Simulation summary

Task: estimate the DFT (LDA) result for 1T-PtSe2 in P-3m1 (+2.4% uniaxial strain along [1-100], other dimensions held).
Answer: calculated band gap E_g 0.0 eV
Experiment gives PtSe2 (1T, P-3m1) a band gap of 0.62 eV (film, bilayer, scanning tunneling spectroscopy).

Q: What does rev-vdW-DF2 give for WTaC2 in P4/mmm, no. 123 (ε_biax = +3.6% in the (100) plane)?
A: The calculated band gap E_g is 0.0 eV.

Task: estimate the PBE0 result for zinc-blende CdSe in F-43m.
Answer: calculated band gap E_g 2.1 eV
Experiment gives it a band gap of 1.7 eV (zincblende, 300 K).

Q: What does DFT (PBEsol) give for a 2D form of MnCdCl4 (+1% in-plane uniaxial strain perpendicular to the shortest lattice vector)?
A: The calculated band gap E_g is 1.8 eV.